When an O atom (bonded to 4 Zn; 3.70 Å from the defect) at an O vacancy holding two H (charge +2; as one H on metal and a hydroxyl; the missing O was bonded to 1 In, 1 Ga and 2 Zn; nearest metals Ga at 1.8 Å, Zn at 2.1 Å, In at 2.3 Å, Zn at 2.5 Å and Zn at 3.3 Å) in amorphous InGaZnO4 (cooled at 270 K/ps) is calculated with LAK on r²SCAN geometries (remark: such values missed their lab check; a learned potential made the glass), the quadrupole coupling C_Q of ¹⁷O is 2.17 MHz.